Simulation summary

Mg2SeTe [I-42d], (110) slab, 4.4 Å thick by r2SCAN+D4 → surface energy γ 0.44 J/m^2
Sr2PdIn2Sn4 [I4/mmm], (101) slab, 22.7 Å thick by SG4 (remark: doubtful: it includes the strain energy of another functional's geometry) → surface energy γ 0.64 J/m^2
VW4Si3 [I4/mcm], (100) slab, 9.6 Å thick by r2SCAN → surface energy γ 3.08 J/m^2
Ba6Pt2Au [P-31m], (10-10) slab, 13.7 Å thick by PBEsol → surface energy γ 0.57 J/m^2
CaBe2N2 [I4/mcm], (100) slab, 8.3 Å thick by PET-OMat-S+D3(BJ) (machine-learned potential) → surface energy γ 2.88 J/m^2
Ir3Zn [Imm2], (100) slab, 8.2 Å thick by PBEsol → surface energy γ 2.91 J/m^2
Sr3In4Ge2 [C2/m], (110) slab, 4.3 Å thick by PET-OMat-S (machine-learned potential) → surface energy γ 0.55 J/m^2
Hf4TiC2N3 [Immm], (001) slab, 7.9 Å thick by r2SCAN → surface energy γ 4.13 J/m^2
HfPtCuIn [F-43m], (110) slab, 9.1 Å thick by LDA (remark: doubtful: it includes the strain energy of another functional's geometry) → surface energy γ 1.96 J/m^2
HfTi2C2N [I4mm], (110) slab, 6.6 Å thick by PBEsol → surface energy γ 1.61 J/m^2
Mo5Ir4Ni [P4/mmm], (101) surface, 10.8 Å film by r2SCAN → surface energy γ 3.13 J/m^2
Y2TeS [R3m], (11-20) slab, 7.9 Å thick by r2SCAN → surface energy γ 1.01 J/m^2
Mg2LaPt2 [I4/mmm], (100) slab, 10.2 Å thick by HSE06 (remark: doubtful: it includes the strain energy of another functional's geometry) → surface energy γ 1.07 J/m^2
Pt2Te [P63/mmc], (0001) slab, 4.3 Å thick by HSE06 (remark: doubtful: it includes the strain energy of another functional's geometry) → surface energy γ 1.95 J/m^2
Sc3NiAl3Si2 [P-62m], (10-10) slab, 11.3 Å thick by PBEsol → surface energy γ 1.55 J/m^2
Ta5NbW6 [Immm], (001) surface, 6.8 Å film by LDA (remark: doubtful: it includes the strain energy of another functional's geometry) → surface energy γ 3.60 J/m^2